- SiC (P6<sub>3</sub>mc), aluminum interstitial at the 30-degree Si-core basal-plane Shockley partial, 4H polytype, Burgers vector 1/3⟨1-100⟩, line along ⟨11-20⟩, glide plane (0001), core structure: glide set, with its core atoms paired along the line, one defect per 12.3 Å of line: r2SCAN distance between aluminum and its closest atom in the bulk, charge +3 1.89 angstrom, Löwdin charge of Al in the bulk, charge state +3 0.89 e